4H-SiC [P63mc], O on C's site next to interstitial F, in its lowest form at each charge by HSE06 hybrid DFT (remark: not checked against measurements) → lowest diagonal component of the elastic dipole tensor in its principal axes, for charge state +1 and a Fermi level at the valence band edge (positive if it swells the crystal) 6.5 eV, second-largest principal value of the elastic dipole tensor P_ij at q = +1 with the Fermi level at the valence band edge (positive sign for expansion) 10.0 eV, highest principal component of the elastic dipole tensor, P_max (charge state +1, Fermi level at the valence band maximum, positive for expansion of the host) 25.0 eV
diamond cubic Si, point defect Taᵢ, minimum-energy configuration at every charge state by r2SCAN meta-GGA → lowest principal elastic dipole moment at charge 0 (positive sign: defect expands the lattice) 3.4 eV, intermediate principal elastic dipole component, charge 0 (sign convention: positive = expansive) 3.4 eV, highest principal component of the elastic dipole tensor, P_max (charge state 0, positive for expansion of the host) 4.6 eV
corundum (Al₂O₃), point defect Asᵢ, minimum-energy geometry along the jump path by HSE06 hybrid DFT (remark: not checked against measurements) → lowest diagonal component of the elastic dipole tensor in its principal axes, for charge state -1 and a Fermi level at the valence band edge (positive if it swells the crystal) 21.1 eV, second-largest principal value of the elastic dipole tensor P_ij at q = -1 with the Fermi level at the valence band edge (positive sign for expansion) 51.9 eV, highest principal component of the elastic dipole tensor, P_max (charge state -1, Fermi level at the valence band maximum, positive for expansion of the host) 59.7 eV
monoclinic HfZrO₄ [Pc, no. 7], v_O-N_O complex, ordered alloy, ground-state structure in each charge state by DD-r²SCAN (remark: not checked against measurements) → lowest diagonal component of the elastic dipole tensor in its principal axes, for charge state -1 and a Fermi level at the valence band edge (positive if it swells the crystal) -1.3 eV, second-largest principal value of the elastic dipole tensor P_ij at q = -1 with the Fermi level at the valence band edge (positive sign for expansion) 0.4 eV, highest principal component of the elastic dipole tensor, P_max (charge state -1, Fermi level at the valence band maximum, positive for expansion of the host) 4.9 eV